Calculated properties

compound & space group & system & theory & remark & result \\
\hline
ordered Ba0.5Ca0.5HPO4 & P21/c, No. 14 & - & r2SCAN shifted to the HSE06 gap & - & refractive index at 589 nm (nearly perpendicular to the bc plane) 1.64; refractive index at 589 nm (at 3° from c) 1.66; refractive index at 589 nm (along b) 1.66 \\
BaAu2AlSn & P4/nmm, No. 129 & - & DFT (r2SCAN) & - & formation energy -0.65 eV per atom \\
MgIn11 & P4/mmm & - & DFT (r2SCAN) & - & width of hyperbolic range 0.00 eV; mean interband ε2 from 800 to 2500 nm 72 \\
Ra4YIr3O12 & R-3m, No. 166 & - & DFT (r2SCAN) & - & largest spin moment within a sphere 0.46 μB \\
barium ditelluride & C2/c, No. 15 & - & r2SCAN+rVV10 & - & mean Bader basin volume (Ba) 29.2 Å³; mean Bader basin volume (Te) 46.0 Å³ \\
Na2Tl3RuO6 & C2/m, No. 12 & - & DFT (r2SCAN) & - & magnon bandwidth 283 meV \\
Cs2Ge3I8 & C2/m & - & r2SCAN+rVV10 & - & theoretical least direct gap 2.71 eV; theoretical band gap with spin-orbit coupling 2.49 eV \\
La2MgIr3Si4 & P-4m2, No. 115 & 193Ir Mössbauer parameters & DFT (r2SCAN) & - & mean isomer shift against Ir metal 0.77 mm/s \\
Sr3InN3 & P63/m, No. 176 & - & hybrid DFT (HSE06) & - & theoretical band gap 1.17 eV \\
Ti5ZnIn4 & P4/mmm, No. 123 & - & DFT (r2SCAN) & - & nearest neighbours (Ti–Zn) 2.77 Å; nearest neighbours (In–In) 2.96 Å; nearest neighbours (Ti–Ti) 2.96 Å \\
Zr10AlSnSb4 & I422, No. 97 & - & DFT (r2SCAN) & - & electrons per atom (filled shells, Zr 4d) 3.2; band centre from the Fermi level (filled shells, Zr 4d) -1.77 eV; electrons per atom (filled shells, Al 3p) 2.3; band centre from the Fermi level (filled shells, Al 3p) -2.59 eV; electrons per atom (filled shells, Sn 5s) 1.2; band centre from the Fermi level (filled shells, Sn 5s) -8.43 eV \\
Ba4Pt3 & I-43d, No. 220 & - & DFT (r2SCAN) & - & formation energy -0.81 eV per atom \\
K3Sc2PaS6 & C2/m, No. 12 & - & DFT (r2SCAN) & - & formation energy -1.92 eV per atom \\
Sr3Zn3Ge2 & Cmcm, No. 63 & - & DFT (r2SCAN) & - & absorption of a small sphere in water (400 to 700 nm) 19 μm²/μm³; absorption of a small sphere in water (700 to 1350 nm) 6.1 μm²/μm³ \\
BaIrGa & P4/nmm & - & r2SCAN+rVV10 & - & mean Bader charge (Ba) 1.14 e; mean Bader charge (Ir) -1.01 e; mean Bader charge (Ga) -0.13 e \\
Zr4SiC3 & P63/mmc, No. 194 & - & DFT (r2SCAN) & - & shear modulus 134 GPa; Young's modulus 324 GPa; Poisson ratio 0.21; density 6.06 g/cm³; hydrostatic bulk modulus 186 GPa; universal anisotropy index 0.04 \\
VCrMn2 & P4/mmm, No. 123 & - & DFT (r2SCAN) & metallic, and in good metals electrons carry most of the heat & bulk over shear modulus 1.12; longitudinal sound speed 5.72 km/s; transverse sound speed 3.65 km/s; mean sound speed 4.01 km/s; Debye temperature 497 K; minimum lattice thermal conductivity 1.3 W/(m K) \\
Zr2CuZn & P4/mmm, No. 123 & - & DFT (r2SCAN) & - & elastic constant (C11) 165 GPa; elastic constant (C12) 83.0 GPa; elastic constant (C13) 107 GPa; elastic constant (C33) 140 GPa; elastic constant (C44) 42.2 GPa; elastic constant (C66) 8.2 GPa \\
Sr2PtGa & R3m, No. 160 & - & r2SCAN+rVV10 & - & interband ε2 (3 eV) 2.9; interband ε2 (5 eV) 3.0 \\
PbPtO4 & C2/m, No. 12 & - & r2SCAN+rVV10 shifted to the HSE06 gap & - & refractive index at 589 nm (perpendicular to the bc plane) 2.44; refractive index at 589 nm (along b) 3.14; refractive index at 589 nm (along c) 3.43 \\
Ba2HfSeS3 & Immm, No. 71 & - & r2SCAN+rVV10 & - & gap slope with pressure -22.2 meV/GPa; theoretical gap slope with log volume 1.35 eV; theoretical least direct gap slope with log volume 2.45 eV; hydrostatic bulk modulus 60.7 GPa \\
Tm5Si2Sb2 & Cmce, No. 64 & - & DFT (r2SCAN) & - & permittivity at 633 nm (ε1) 7.3; permittivity at 633 nm (ε2) 17 \\
AcRhPO & P4/nmm, No. 129 & - & DFT (r2SCAN) & - & site moments (Rh) 0.33 μB; site moments (P) 0.03 μB \\
Sr3Pd2Si4 & C2/m, No. 12 & - & DFT (r2SCAN) & metallic, and in good metals electrons carry most of the heat & bulk over shear modulus 1.79; longitudinal sound speed 5.15 km/s; transverse sound speed 2.92 km/s; mean sound speed 3.24 km/s; Debye temperature 338 K; minimum lattice thermal conductivity 0.75 W/(m K) \\